Simulation summary

We ran evGW0@r²SCAN on Sr2TiO4 in Pbam (on the lattice of Sr2HfO4) and found that its theoretical Eg^dir is 4.937 eV.
When Mg1 S3 Si1 in R-3 is calculated with rVV10, the theoretical Eg^dir is 1.774 eV.
When gallium niobate in I-4 is calculated with HISS, the theoretical Eg^dir is 7.362 eV.
When the silver bismuth fluoride AgBiF4 in I4_1/amd (+0.8% isotropic strain within the (001) plane) is calculated with CAM-B3LYP, the theoretical Eg^dir is 8.162 eV, the energy relative to the unstrained structure is 0.716 meV per atom and the avg. in-plane stress (+ = tension) is 0.926 GPa.
When beta-gold monoselenide ([001] axis strained uniaxially by +0.5%) is calculated with HISS+SOC (remark: doubtful), the theoretical Eg^dir is 1.829 eV.
When Al1 B4 N5 in I-4m2 (-2.25% isotropic strain within the (001) plane) is calculated with M06-2X, the theoretical Eg^dir is 8.368 eV.
When alpha-silver gallium oxide in R-3m is calculated with M05-2X, the theoretical Eg^dir is 7.339 eV. As measured, AgGaO2 (β, Pna21) has a band gap of 2.1 eV.
We ran evGW@r²SCAN on the hafnium zirconium titanium oxide HfZr2TiO8 in P-42m (+0.5% isotropic strain within the (100) plane) and found that its theoretical Eg^dir is 6.174 eV.
We ran HISS on Mg1 Se2 Te3 Zn4 in R3m and found that its theoretical Eg^dir is 1.966 eV and its directionally averaged hole effective mass (harmonic mean) is 0.323 mₑ.
When Ca2MgO3 in P-3m1 is calculated with rSCAN, the theoretical Eg^dir is 4.986 eV.
We ran GW (G0W0@r²SCAN) on InScO3 in Imma (on the lattice of YScO3) and found that its theoretical Eg^dir is 2.429 eV.
When Cs1 Ge1 I6 Sb1 in P312 (3 GPa) is calculated with LDA, the theoretical Eg^dir is 1.794 eV.